Computed values

Q: What does r²SCAN give for Sn6SiO8(10-10) (space group P6_3mc) (top layer Sn, then O, from the bulk band edges)?
A: The electron affinity is 3.36 eV.

Q: What does r2SCAN+U give for the (10-11) surface of ZnCoF6 (space group R-3) (ending in half a plane of Zn over F, from the bulk band edges)?
A: The electron affinity is 8.30 eV.

Q: What does r²SCAN give for AuMgCa(001) (space group Pnma) (top layer Ca, then Au)?
A: The surface energy is 0.85 J/m².

Q: What does r²SCAN give for a statistically disordered mixed crystal of FexCo1−xSn2 (x = 0.25) (space group I4/mcm)?
A: The mean nearest neighbour distances (Fe–Fe) is 2.51 Å, the mean nearest neighbour distances (Fe–Co) is 2.61 Å, the mean nearest neighbour distances (Fe–Sn) is 2.79 Å, the mean nearest neighbour distances (Co–Co) is 2.78 Å and the mean nearest neighbour distances (Co–Sn) is 2.74 Å.

Task: estimate the r²SCAN result for SnMgSr(100) (space group Pnma) (top layer Sr, then Mg).
Answer: outer atoms move out from slab middle (Sr) -0.23 Å

Task: estimate the r²SCAN result for the (001) surface plane of Ag2PO3F (silver monofluorophosphate) (space group C2/c) (top layer half a layer of Ag, then F, from the bulk band edges).
Answer: ionization energy 6.55 eV

Task: estimate the r2SCAN+rVV10 result for BeZnTe2(100) (space group Pmn2_1) (top layer BeZnTe2, then BeZnTe2, from the bulk band edges).
Answer: electron affinity 3.11 eV

Task: estimate the r²SCAN result for a neutral Si monovacancy in PdSrSi3 (space group I4mm) (Si-rich growth, Wyckoff site 4b at x = 0, y = 0.5, z = 0.24).
Answer: unrelaxed formation energy 1.08 eV and change of net moment 0.0 μB

Q: What does r2SCAN with HSE06 band edges give for a Cu monovacancy in Cu2CaO4 (space group I4_1/a) (remark: further charges may be stable)?
A: The unpaired electrons (charge +2) is 1, the unpaired electrons (charge +1) is 0.00 and the unpaired electrons (charge -1) is 0.00.

Q: What does r²SCAN give for the (310) surface of Fe8Pt (space group I4/mmm) (ending in 3 Fe over Fe2Pt)?
A: The surface energy is 2.44 J/m².

Task: estimate the r2SCAN+rVV10 with HSE06 band edges result for a H monovacancy in C2H10As2N2O4 (space group C2/c) (Wyckoff site 8f, x = 0.15, y = 0.19, z = 0.95).
Answer: transition level above valence band (+1/0) 1.07 eV, transition level below conduction band (+1/0) 3.70 eV, transition level above valence band (0/-1) 1.18 eV and transition level below conduction band (0/-1) 3.59 eV

Q: What does r2SCAN+U give for double perovskite WMnCa2O6(010) (top layer O, then O)?
A: The moment within spheres of topmost atoms (Mn) is 3.97 μB.

Task: estimate the r²SCAN result for F on O's site next to F on O's site in rutile TiO2 (space group P42/mnm) (remark: sensitive to the host's soft mode).
Answer: binding energy (positive if they attract) (F_O(+1) + F_O(+1) → F_O–F_O(+2)) 0.05 eV

Task: estimate the r²SCAN result for BaGe7P12(11-20) (space group R-3) (top layer half a layer of BaGe, then P).
Answer: empty surface states below conduction bottom 1.13 eV and tensile surface stress averaged over directions 0.8 N/m

Q: What does r²SCAN give for rock salt cerium nitride(110) (top layer half a layer of CeN, then CeN)?
A: The moment within spheres of topmost atoms (Ce) is 0.82 μB.

Q: What does r2SCAN with HSE06 band edges give for interstitial Al in Al2O3 (space group Pbcn) (remark: further charges may be stable)?
A: The transition level above valence band (+3/+2) is 4.77 eV, the transition level below conduction band (+3/+2) is 2.72 eV, the transition level above valence band (+2/+1) is 5.70 eV, the transition level below conduction band (+2/+1) is 1.79 eV, the transition level above valence band (+1/0) is 7.45 eV and the transition level below conduction band (+1/0) is 0.04 eV.

Task: estimate the r²SCAN result for W5Ti(110) (space group Cmmm) (top layer Ti, then W).
Answer: work function 3.61 eV

Q: What does r2SCAN with HSE06 band edges give for a Se monovacancy in Zn2MgSe3 (space group Cc) (site 4a: 0.39 0.08 0.13) (remark: further charges may be stable)?
A: The transition level above valence band (+2/0) is 1.59 eV, the transition level below conduction band (+2/0) is 1.19 eV, the transition level above valence band (0/-2) is 2.67 eV and the transition level below conduction band (0/-2) is 0.12 eV.

Q: What does r2SCAN with HSE06 band edges give for N on O's site in AuSbO3 (space group C2/m) (site 8j at 0.13 0.19 0.33) (remark: The perfect crystal gains by a distortion that a defect or a carrier set off in another calculation, so it is probably unstable at 0 K, and these numbers are for the undistorted form)?
A: The transition level above valence band (0/-1) is 0.16 eV and the transition level below conduction band (0/-1) is 0.36 eV.

Q: What does r²SCAN give for a dilute solid solution of palladium in Al7Cu16Tm6 (space group Fm-3m) (remark: it replaces Cu)?
A: The heat of solution at saturation is 0.08 eV and the change of volume is 2.5 Å³ per solute atom.

Task: estimate the HSE result for a random alloy of CuAl0.5Sc0.5O2 (space group P63/mmc).
Answer: gaps to the conduction edge at other points (Γ) 3.60 eV

Q: What does r²SCAN give for SnYb(100) (space group P4/mmm) (top layer half a layer of Sn, then Yb)?
A: The outer atoms move out from slab middle (Sn) is -0.43 Å.

Q: What does r2SCAN with HSE06 band edges give for interstitial H in CaSe2O5 (calcium diselenite) (space group Pbca) (defect formation energy minimized over growth conditions)?
A: The formation energy with Fermi level at valence band top (charge +1) is -1.09 eV, the formation energy with Fermi level at valence band top (charge 0) is 1.41 eV and the formation energy with Fermi level at valence band top (charge -1) is 4.53 eV.

Q: What does r2SCAN with HSE06 band edges give for N on the S site in olivine-type Mg2SiS4 (4c site (0.07, 0.25, 0.74)) (remark: further charges may be stable)?
A: The transition level above valence band (0/-1) is 0.94 eV and the transition level below conduction band (0/-1) is 3.08 eV.